Simulation summary

Ba4AuGa (P4/mmm); r²SCAN; mean atomic volume: 43.5 Å³ per atom
ordered Ti0.25Hf0.25Zr0.5 (P4/mmm); HISS+SOC; mean atomic volume: 22.0 Å³ per atom